Calculated properties

crystal; symmetry; theory; closest Ni–Ga contact distance [Å]; Ni–Ni nearest-neighbor distance [Å]; closest La–Ni contact distance [Å]; closest La–Ga contact distance [Å]
La4Ni3Ga; Pmm2; DFT (r2SCAN); 2.60; 2.69; 2.88; 3.07